First-principles data

HSE run on Cu₂HgGeTe₂SSe (Cm, no. 8) (remark: doubtful: it includes the strain energy of another functional's geometry) finished: energy of mixing from Cu2HgGeS3Se and Cu2HgGeTe3Se in the Cm structure = 24.08 meV/atom